Simulation summary

* Sr2Au2Bi [Cmmm], (110) surface, 13.5 Å film: r2SCAN meta-GGA mean distance to the nearest neighbour 3.001 Å, distance between the film's outermost nuclei 11.76 Å, shortest distance between two atoms 2.758 Å